Computed values

With ωB97M-V/SMD//B3LYP-D4 with no outer waters, we obtain for [Co(H<sub>3</sub>SiO<sub>4</sub>)(H<sub>2</sub>O)<sub>5</sub>]2+ (solvent: water) (octahedral, singlet, ligand bound by 1 O, protonated at O ×3; ligand, in any protonation state: silicate) a WBI(Co–O_ligand) of 0.49, a lowest Co–OH2 Wiberg bond index of 0.28 and a maximum Co–OH₂ Wiberg bond index of 0.36.